Simulation summary

At the r2SCAN meta-GGA level, CrB-type VB (uniaxial strain ∥ [010]: -2.4%) shows a distance from V to its farthest first-shell neighbor of 2.260 Å and a mean ε$_{trans}$ of 0.359 %.

According to r2SCAN meta-GGA, paramontroseite VO$_2$ in Pnma (-2% biaxial strain parallel to (001)) has a distance from V to its farthest first-shell neighbor of 2.095 Å and a lattice strain Δd/d$_0$ of the (001) planes of 1.764 %.

At the r2SCAN meta-GGA level, orthorhombic V$_3$B$_4$ in Immm (uniaxial strain ∥ [100]: +1%) shows a distance from V to its farthest first-shell neighbor of 2.345 Å and a mean ε$_{trans}$ of -0.167 %.

At the r2SCAN meta-GGA level, orthorhombic V$_2$ZnO$_6$ in Amm2 (+2% biaxial strain parallel to (001)) shows a distance from V to its farthest first-shell neighbor of 1.848 Å and a lattice strain Δd/d$_0$ of the (001) planes of -2.019 %.

According to r2SCAN meta-GGA, Mg3V2O8 in Cmce (-0.5% biaxial strain in the (001) plane) has a distance from V to its farthest first-shell neighbor of 1.791 Å and a lattice strain Δd/d$_0$ of the (001) planes of 0.373 %.

At the r2SCAN meta-GGA level, TaVNi6 in Cmmm (+1% uniaxial strain along [100]) shows a distance from V to its farthest first-shell neighbor of 2.535 Å and a mean ε$_{trans}$ of -0.275 %.

According to r2SCAN meta-GGA, orthorhombic ReTi$_2$V$_9$ in Cmmm (+1% biaxial strain parallel to (010)) has a distance from V to its farthest first-shell neighbor of 3.222 Å and a lattice strain Δd/d$_0$ of the (010) planes of -1.275 %.

According to r2SCAN meta-GGA, monoclinic Au$_5$V in P2/m (+0.75% biaxial strain parallel to (001)) has a distance from V to its farthest first-shell neighbor of 2.926 Å and a lattice strain Δd/d$_0$ of the (001) planes of -1.108 %.

According to HSE06+D3, triclinic VYS$_4$ in P-1 (at 3 GPa) has a distance from V to its farthest first-shell neighbor of 2.145 Å and a (V − V$_0$)/V$_0$ of -11.85 %.

At the r2SCAN meta-GGA level, orthorhombic GaV in Cmcm (-1.5% biaxial strain parallel to (001)) shows a distance from V to its farthest first-shell neighbor of 2.890 Å and a lattice strain Δd/d$_0$ of the (001) planes of 1.504 %.

At the HSE06 hybrid DFT level, monoclinic V$_2$MgO$_6$ in C2/m (-2.4% biaxial strain parallel to (010)) shows a distance from V to its farthest first-shell neighbor of 1.990 Å.

At the r2SCAN+D3(BJ) level, V2S5 in P21/m (+1% biaxial strain in the (001) plane) shows a distance from V to its farthest first-shell neighbor of 2.662 Å and a lattice strain Δd/d$_0$ of the (001) planes of -1.061 %.

At the r2SCAN meta-GGA level, orthorhombic Mn$_2$V$_3$TaTi$_4$ in Amm2 (uniaxial strain ∥ [100]: +1%) shows a distance from V to its farthest first-shell neighbor of 3.292 Å and a mean ε$_{trans}$ of -0.329 %.

According to r2SCAN meta-GGA, monoclinic Al$_3$V$_2$ in C2/m (uniaxial strain ∥ [001]: +1%) has a distance from V to its farthest first-shell neighbor of 2.743 Å and a mean ε$_{trans}$ of -0.279 %.

At the r2SCAN meta-GGA level, NbVO5 in Ama2 (+3.6% biaxial strain in the (001) plane) shows a distance from V to its farthest first-shell neighbor of 1.709 Å and a lattice strain Δd/d$_0$ of the (001) planes of -6.700 %.

According to HSE06 hybrid DFT, MgVO3 in Cmcm (-3% uniaxial strain along [001]) has a distance from V to its farthest first-shell neighbor of 1.638 Å and a mean ε$_{trans}$ of 0.663 %.